Formula	System	Functional	Remark	Bond dissociation energy at 0 K [eV]
dissociation of FeI2 into FeI and I in the gas phase	-	ωB97M-V//ωB97X-D3(BJ)	not checked against measurements; a ground state's spin is unsure	3.42
dissociation of MoO2FCl into MoO2Cl and F in the gas phase	-	ωB97M-V//ωB97X-D3(BJ)	not checked against measurements	5.48
the gas-phase dissociation RuO2F → RuO2 + F	-	PBE0-D3(BJ)//ωB97X-D3(BJ)	not checked against measurements	4.06
dissociation of gaseous Co(CO)2(NO)(NH3) into Co(CO)2(NH3) and NO	-	B2GP-PLYP-D3(BJ)//ωB97X-D3(BJ)	not checked against measurements; spin-contaminated	2.12
gas-phase dissociation BHMe2 → BMe2 + H	-	PBE0-D3(BJ)//ωB97X-D3(BJ)	not checked against measurements	4.22
the gas-phase dissociation AsHEt → AsEt + H	-	r2SCAN-D4//ωB97X-D3(BJ)	not checked against measurements	2.90
dissociation of SiF2ClBr into SiF2Br and Cl in the gas phase	-	PBE0-D3(BJ)//ωB97X-D3(BJ)	not checked against measurements	4.74
the gas-phase dissociation BH(NH2)2 → BH(NH2) + NH2	-	B2GP-PLYP-D3(BJ)//ωB97X-D3(BJ)	not checked against measurements	5.46
the gas-phase dissociation GeF4(PMe3) → GeF4 + PMe3	-	PBE0-D3(BJ)//ωB97X-D3(BJ)	not checked against measurements	0.95
Mo–O bond in gas-phase MoO	-	ωB97M-V//ωB97X-D3(BJ)	not checked against measurements	5.16
the gas-phase dissociation Mo(PH3) → Mo + PH3	-	ωB97M-V//ωB97X-D3(BJ)	not checked against measurements; a species has a lower, rearranged form	0.12
dissociation of gaseous Al(NH2)3 into Al(NH2)2 and NH2	-	CCSD(T)//ωB97X-D3(BJ)	not checked against measurements	4.60
gas-phase dissociation CHCl=CHCl → CHClCCl + H	parent molecule: (Z)-1,2-dichloroethylene	B2GP-PLYP-D3(BJ)//ωB97X-D3(BJ)	not checked against measurements	4.60
gas-phase dissociation SiCpF → SiCp + F	-	B2GP-PLYP-D3(BJ)//ωB97X-D3(BJ)	not checked against measurements	6.29
the gas-phase dissociation SnMe3(NHMe) → SnMe2(NHMe) + CH3	-	B2GP-PLYP-D3(BJ)//ωB97X-D3(BJ)	not checked against measurements	2.77
Ag + O2CH dissociation channel of the isolated Ag(O2CH) molecule	-	ωB97M-V//ωB97X-D3(BJ)	not checked against measurements	3.29